{"formula": "reaction of the F⁻ anion with Si(CH₃)₃–NHSiH₃ (model compound for SiCN) that cleaves the Si–N linkage in water", "case": "3 more waters included explicitly, 1 mol dm⁻³ etchant, proceeds directly with no adduct", "xc": "LC-ωPBE-D3(BJ)/SMD//B3LYP-D4", "remark": "this method missed its lab check; the change with temperature is unreliable; ωB97M-V's Si-N barriers are far below those from measured etch rates", "log10 of the Eyring rate constant per bond (s⁻¹) at 80 °C and 1 M etchant": -5.0}
{"formula": "the aqueous cleavage of the Si-N bond of Si(OH)3-NHBH2 (a cluster model of SiBN) by F⁻", "case": "3 further explicit waters, etchant at 1 mol/L, associative path", "xc": "DLPNO-CCSD(T)/CBS//B3LYP-D4 plus ωB97M-V/SMD solvation", "remark": "this method missed its lab check; the change with temperature is unreliable; ωB97M-V's Si-N barriers are far below those from measured etch rates", "log10 of the Eyring rate constant per bond (s⁻¹) at 80 °C and 1 M etchant": -2.9}
{"formula": "HCl attack on Si(OH)₃-OH in water with cleavage of the Si-O bond", "case": "associative route in 1 M pre-associated etchant with 3 extra explicit solvent waters", "xc": "PBE0-D3(BJ)/SMD//B3LYP-D4", "remark": "this method missed its lab check; the change with temperature is unreliable", "lg(k/s⁻¹) per bond from Eyring theory at 80 °C and c(preassociated etchant) = 1 mol/L": -0.1}
{"formula": "the aqueous oxidation of the Ge-Si bond of GeH(SiH3)2-SiH3 (a cluster model of SiGe) by HO2⁻", "case": "3 further explicit waters, etchant at 1 mol/L, multistep oxidation", "xc": "r2SCAN-D4/SMD//B3LYP-D4", "remark": "this method missed its lab check; the change with temperature is unreliable; ωB97M-V's barriers for Ge and SiGe are far above those from measured etch rates", "log10 of the Eyring rate constant per bond (s⁻¹) at 80 °C and 1 M etchant": 6.1}
{"formula": "aqueous cleavage of the Si-N bond of Si(NH2)2F-NHSiH3 (a cluster model of silicon nitride) by NH2OH (by its O)", "case": "3 added explicit waters, c(etchant) = 1 mol/L, along the associative path", "xc": "r2SCAN-D4/SMD//B3LYP-D4", "remark": "this method missed its lab check; the change with temperature is unreliable; probably overstates the barrier, as another protonated group would leave first; ωB97M-V's Si-N barriers are far below those from measured etch rates", "log10 of the Eyring rate constant per bond (s⁻¹) at 80 °C and 1 M etchant": 5.2}
{"formula": "the aqueous cleavage of the Ga-N bond of GaCl2(H2O)-NH2 (a cluster model of GaN) by acid hydrolysis with H3O⁺", "case": "3 further explicit waters, etchant at 1 mol/L, hydrolysis", "xc": "PBE0-D3(BJ)/SMD//B3LYP-D4", "remark": "this method missed its lab check; the change with temperature is unreliable; the metal has fewer neighbors than in many solids, so may react far more easily than its film; the metal may hold too few waters; ωB97M-V's barriers on metals are below measured ones", "log10 of the Eyring rate constant per bond (s⁻¹) at 80 °C and 1 M etchant": 2.5, "log10 of the Eyring rate constant per bond (s⁻¹) at 160 °C and 1 M etchant": 2.7}
{"formula": "aqueous Si–Ge oxidation reaction between H₂O₂ and the SiH₂(OH)–Ge(SiH₃)₃ molecular cluster model of SiGe", "case": "stepwise oxidative pathway, 1 M etchant, 3 added explicit waters", "xc": "LC-ωPBE-D3(BJ)/SMD//B3LYP-D4", "remark": "this method missed its lab check; the change with temperature is unreliable; ωB97M-V's barriers for Ge and SiGe are far above those from measured etch rates", "log10 of the Eyring rate constant per bond (s⁻¹) at 80 °C and 1 M etchant": -6.0}
{"formula": "aqueous cleavage of the B-N bond of B(OH)2-NHBH2 (a cluster model of boron nitride) by HF2⁻", "case": "3 added explicit waters, c(etchant) = 1 mol/L, along the associative path", "xc": "DLPNO-CCSD(T)/CBS//B3LYP-D4 plus ωB97M-V/SMD solvation", "remark": "this method missed its lab check; the change with temperature is unreliable", "log10 of the Eyring rate constant per bond (s⁻¹) at 80 °C and 1 M etchant": 1.4}